First-principles data

P42/nmc-phase Hf0.5Zr0.5O2 whose cation sites are 12.5% La and whose O sites are 3.12% vacant, the vacancies compensating the dopant, +2% biaxial strain relative to the polar phase's (111) plane, lowest-energy orientation for this phase, one Hf14Zr14La4O62 SQS cell; HSE06 on r2SCAN+rVV10 geometries (remark: not checked against measurements; the polar phase is strongly distorted; the tetragonal cell is distorted, and is tetragonal only on average); highest occupied state relative to that of the polar Pca2_1 film (anion alignment): -0.04 eV; conduction band edge relative to that of the polar Pca21 film, with levels aligned at the anions: 0.06 eV
reaction Ru(chd)(CO)3* → Ru(CO)3* + chd* on Ru(10-15) precovered with 5.9 CO per nm², 1.69 nm² cell, chd: 1,3-cyclohexadiene; RPBE//rev-vdW-DF2 (remark: the barrier may be far too high, as the path may not begin at the reactant's lowest pose; any barrier to entering the layer is left out; DFT didn't follow the whole path); energy of the activated complex relative to the reactant in the gas phase: 1.56 eV
ZrSi2 [Cmcm, orthorhombic], C_i migration, highest saddle for diffusion along [001], C coordinated by 2 Si and 1 Zr, host Si off lattice sites; DFT-r2SCAN (remark: rough, from a coarse k-mesh); Ω_rel: 11.5 Å3
monoclinic ZrO2 [P21/c], C on O's site next to Ga on Zr's site, charge 0, spin 1/2, on the O site with 3 Zr at a mean 2.09 Å, about C1 symmetry, nucleus: Zr with 7 O at 2.04 to 2.35 Å, 3.32 Å from the atom with the most spin; DFT-HSE06 (remark: this charge is never the stable one; the isotropic part is numerically unsure by about 3 MHz; the isotropic part lacks core polarization); ⁹¹Zr principal hyperfine coupling constant of smallest magnitude: -6.45 MHz; ⁹¹Zr principal hyperfine coupling constant of intermediate magnitude: -7.03 MHz; ⁹¹Zr hyperfine interaction tensor eigenvalue of greatest magnitude: -11.5 MHz
lone Ge atom adsorbed on H-covered Si(100)-2×1 (two H per dimer, one on each Si atom); rev-vdW-DF2 (remark: not checked against measurements); adatom binding energy relative to the free atom (negative = bound): -2.548 eV
a bilayer of ZrSSe (S-Zr-Se from the bottom) on GaSe in AbbA BaC stacking, sites lettered from the bottom, anions in capitals, strained to a common lattice; DFT (LDA) (remark: not checked against measurements); d_int (distance between the layers' facing atomic planes): 3.023 Å; potential step (top vacuum minus bottom vacuum): -160.9 mV; interlayer shear mode frequency in the rigid-layer approximation: 11.5 cm^-1; layer-breathing mode (LBM) frequency for rigid layers: 30.0 cm^-1
gas-phase dissociation Ru(CO)4(py)⁺ → Ru(CO)4 + pyridine⁺, py: pyridine; ωB97M-V//ωB97X-D3(BJ) (remark: not checked against measurements); energy change on dissociation at 0 K: 3.80 eV
gas-phase reaction In(C5Me5) → In + C5Me5; PBE0-D3(BJ) (remark: not checked against measurements; spin-orbit coupling is treated only roughly); entropy of reaction, ΔS_rxn (T = 298 K, P = 1 bar): 139 J/(mol K)
CF2/Ge(100)-(2×1) with SH and H on opposite ends of each dimer and every SH on the same side of the row, intact molecule, surface coverage 0.78 nm^-2; RPBE-D3//r2SCAN+rVV10 (remark: not checked against measurements; at best metastable, as a reacted form is lower in r2SCAN+rVV10); adsorbate binding energy Eb (more negative = stronger binding): -0.17 eV
TiO2(110) (rutile, fluorinated, terminal F: 5.2 nm⁻², bridging F: 5.2 nm⁻²), etch step *TiF + HCl(g) → *TiF-Cl + H (on 1 O) (HCl splitting its H-Cl bond), 1.15 nm² slab cell; r2SCAN+rVV10 (remark: sensitive to the slab's thickness; the surface is metastable, as it has a lower form); Bader charge of the reacting Ti atom in the activated complex: 2.34 e; Bader charge of the reacting O atom in the activated complex: -1.22 e; Bader charge of the reacting Cl atom in the activated complex: -0.45 e; Bader charge of the reacting H atom in the activated complex: 0.49 e
(0001) surface of β-Si3N4 with OH and NH coverages of 6.0 and 6.0 nm⁻², C atom (in C12H33N4Zr; bonded to 3 H and N; C-N 1.45 Å) of reacted Zr(NEtMe)4 (turned into C12H33N4Zr (with H from the slab, on O)), adsorption density 0.67 nm⁻²; PBEsol ΔSCF on r2SCAN+rVV10 geometries (remark: its lab check passed, but had no case like this; the surface is metastable, as it has a lower form; other products may be lower); C 1s core-level binding energy (CLBE, from the surface's pre-adsorption vacuum level, aligned to one measured peak): 290.50 eV
GaAs, W_i, charge +2, spin 1, about C3v symmetry, nucleus: Ga with 4 As at 2.40 to 2.55 Å and 1 W at 2.56 Å, 2.56 Å from the atom with the most spin; r2SCAN on HSE06 geometries (remark: the isotropic part lacks core polarization; in a test radical the isotropic part was over 25% off the all-electron value); Fermi contact term for ⁶⁹Ga: -44.4 MHz; Ga-69 dipolar hyperfine constant A_dip (A∥ = A_iso + 2A_dip): -0.86 MHz
HfO2 [Pca21, orthorhombic], (H_i + Sr_Hf) complex, most favourable atomic arrangement for each defect charge; DD-r2SCAN (remark: not checked against measurements); trace of the relaxation volume tensor for q = -3, EF at the VBM: 17.4 Å3; relaxation volume in charge state -3 with the Fermi level at the conduction band minimum: 12.0 Å3; dΔE_f/dε for (001) in-plane biaxial strain (positive in tension), q = -3, εF = 0 at the VBM: -238 meV/%; strain derivative of the defect formation energy under uniaxial tension along [100], charge state -3, Fermi level at the VBM: -24 meV/%
amorphous Ga-Zn oxide (Ga:Zn = 1:5), Zn atom (bonded to 4 O; to 3 O without the defect; 3.91 Å from the defect) at an O vacancy holding two H (charge 0; as two H on metals; the missing O was bonded to 1 Ga and 3 Zn; nearest metals Zn at 1.6 Å, Ga at 2.0 Å, Zn at 2.2 Å, Zn at 2.3 Å and Ga at 3.3 Å); LAK on r2SCAN geometries (remark: such values missed their lab check; a learned potential made the glass); zinc-67 quadrupolar coupling C_Q: -38.7 MHz
SiH2Cl2 adsorbed on the CO-precovered Si-terminated CoSi2(111) surface (3.6 CO/nm²), slab cell with a surface area of 1.12 nm²; rev-vdW-DF2 (remark: this method missed its lab check on clean surfaces); adsorption energy ΔE_ads (exothermic negative): -0.45 eV; coverage-induced change in adsorption energy from the clean surface (positive if weaker): -0.10 eV
first transition state in the aqueous cleavage of the Si-O bond of Si(OH)3-OSn(OH)3 (a cluster model of a silicate of Sn) by HF, 3 further explicit waters, etchant at 1 mol/L, associative path; at this point: Si-F forms; ωB97M-V/SMD//B3LYP-D4; Wiberg bond index of the Si–O bond to the leaving group: 0.77; IAO charge on the leaving O: -1.04 e; forming-bond Si–F Wiberg index: 0.27
AlN, (V_Al + Ge_Al) complex, charge +1, spin 3/2, about Cs symmetry, nucleus: Al with 4 N at 1.87 to 1.90 Å, 4.61 Å from the atom with the most spin; r2SCAN on HSE06 geometries (remark: the isotropic part lacks core polarization); ²⁷Al isotropic hyperfine coupling constant: -9.52 MHz; axial part b of the aluminum-27 hyperfine interaction (A∥ = A_iso + 2b): 0.24 MHz
aqueous oxidation of the Si-Si bond of SiH(OH)-SiH2 in the ring SiH(OH)(SiH2)3 (a cluster model of amorphous silicon) by HO2⁻, 3 extra explicit H2O, [etchant] = 1 M, multistep oxidation pathway; LC-ωPBE-D3(BJ)/SMD//B3LYP-D4 (remark: this method missed its lab check); Gibbs free energy barrier at 25 °C (largest rise from the reactants or any preceding minimum, including off-path minima): 48.5 kJ/mol; common logarithm of the transition-state theory (TST) rate per bond per second in 1 molar etchant at 25 °C: 4.3
amorphous In-Ga oxide (In:Ga = 1:5), O atom (bonded to 3 Ga at 1.91 to 1.94 Å), defect-free, quenched sample 8; DFT-r2SCAN (remark: such values missed their lab check; a learned potential made the glass); ¹⁷O quadrupolar coupling constant C_Q: 4.26 MHz; electric-field-gradient (EFG) asymmetry η: 0.79
amorphous oxide of In and Zn in the atomic ratio 1:3, O atom (bonded to 2 In and 2 Zn; 2.92 Å from the defect) at an O vacancy with one H 3.2 Å away (charge -1; as H on metal; the missing O was bonded to 4 Zn; the metals nearest to the vacant site are Zn at 1.5 Å, Zn at 1.6 Å, Zn at 2.0 Å, Zn at 2.7 Å and Zn at 3.2 Å); HSE06 on r2SCAN geometries (remark: such values missed their lab check; a learned potential made the glass; it may ionize in a larger cell; metals trap two of the electrons, and in HSE06 such forms are almost never as stable as charge +1); ¹⁷O quadrupolar coupling constant C_Q: 3.05 MHz
amorphous-phase Ti30Si45C25, melt-and-quench method; DFT-PBEsol (remark: some light atoms bonded to each other; not fully relaxed; a learned potential made the glass); min. C–C NN distance: 1.36 Å; shortest d(C–Ti): 1.98 Å; shortest d(C–Si): 1.82 Å; min. Ti–Ti NN distance: 2.69 Å; shortest d(Ti–Si): 2.43 Å; min. Si–Si NN distance: 2.30 Å
MoO2Cl adsorbed on Si-terminated Mo3Si(110) precovered with 11.8 O per nm², 1.35 nm² cell; r2SCAN+rVV10//rev-vdW-DF2 (remark: the same calculation in rev-vdW-DF2 missed its lab check on clean surfaces; the surface itself rearranges; the layer rearranges into a higher form than its reference, and a lower one may exist; the layer has a lower arrangement that the search missed); adsorption energy ΔE_ads (exothermic negative): -4.41 eV
initially bare GaN(10-10), after replacing 2 N by 3 O at 3.0 places per nm², reaction 2 N(surface) + 3/2 O2(g) → 3 O(surface) + N2(g), 0.99 nm² slab cell; rev-vdW-DF2//r2SCAN+rVV10 (remark: not checked against measurements); ΔEr averaged over coverage from 0 to this value: -8.44 eV
α-cristobalite SiO2(101) with 4.9 single silanols per nm², band of the bend of OH bonded to Si (mixed with the Si-O stretch of OH bonded to Si; motion of the slab's own bonds; the 3rd highest in wavenumber of 3 such; 2 modes per cell) at the reacting site before the step Hf-O-H* + HfCl4 → Hf-O-HfCl3* + HCl (earlier: HfCl4 binds at O-H and loses Cl as HCl, then H2O replaces the grafted group's Cl with OH, releasing HCl (three times)), 1.6 nm² cell; DFT-PBEsol (remark: such values missed their lab check in r2SCAN+rVV10); ω_harm (intensity-weighted mean): 876 cm^-1